{"compound": "calcio-olivine (Ca₂SiO₄)", "system": "site: Ca1", "method": "r2SCAN+U ΔSCF", "Stokes shift energy of trivalent cerium [eV]": 0.47}
{"compound": "La₃Si₆N₁₁", "space_group": "P4bm", "system": "site: La1", "method": "r2SCAN+U ΔSCF", "Stokes shift energy of trivalent cerium [eV]": 0.34}